We ran HSE06 on orthorhombic CaPdNiAl₅ [Imm2] and found that its calculated band gap is 0.0 eV. We ran PBEsol on a sheet of W2Mo3S2Se8 and found that its lattice constant a is 3.244 Å, its lattice constant b is 28.05 Å and its height between the outermost atoms is 3.533 Å. When hexagonal TaAu₅(10-10) [P-62m] (8.5 Å thick) is calculated with r²SCAN+SOC (remark: doubtful: it includes the strain energy of another functional's geometry), the surface energy is 1.4 J/m2. When Zn(Ag) in hexagonal SrAg₂Al₃ [P6/mmm] (1-in-12 replacement) is calculated with HSE06, the substitution energy is 0.1 eV. We ran HSE06 on V(W)⁰ in orthorhombic WTiC₂ [Pmm2] (32-site supercell) and found that its density of states within about 0.4 eV of the Fermi level is 0.430 states/eV per atom. We ran PBEsol on cubic Sr₈N₄O [F-43m] and found that its bulk modulus is 45 GPa. When monoclinic TiMo₂NbTe₇Se [Pm] is calculated with r²SCAN+rVV10, the volume is 26 Å³/atom. When tetragonal WRu₅Al₄ [P4/mmm] is calculated with r²SCAN, the density of states within about 0.2 eV of the Fermi level is 0.705 states/eV per atom. When monoclinic Nb₂TeSeS₂ [Pm] is calculated with rev-vdW-DF2, the density of states within about 0.4 eV of the Fermi level is 0.748 states/eV per atom. We ran HSE06 on trigonal Hf₂Ni₄ZnGa(11-20) [P-3m1] (10.1 Å thick) and found that its work function is 4.3 eV. When Ta substituting for Hf (9-fold site) in Hf3CuGa3 [C2/m] (1 in 18) is calculated with PBEsol, the density of states within about 0.4 eV of the Fermi level is 0.562 states/eV per atom. We ran LDA on monoclinic Y₈C₄Bi [C2/m] and found that its density of states within about 0.4 eV of the Fermi level is 0.754 states/eV per atom. We ran r²SCAN on monoclinic W₂SeTe₃ [P2/m] and found that its calculated smallest direct gap is 1.039 eV. When orthorhombic Ti₂MoAl₃ [Cmmm] is calculated with PBEsol, the lowest optical phonon at the zone centre (negative if imaginary) is 186.2 cm⁻¹. We ran PET-OMat-S (machine-learned potential) on orthorhombic VRh [Cmmm] and found that its formation energy is -0.4 eV/atom. We ran MACE-MPA-0 (machine-learned potential) on Cl(Te) (next to 3 Pd) in trigonal HfPdTe₄ [P-3m1] (1-in-16 replacement) (remark: doubtful: it includes the strain energy of another functional's geometry) and found that its substitution energy is -0.3 eV.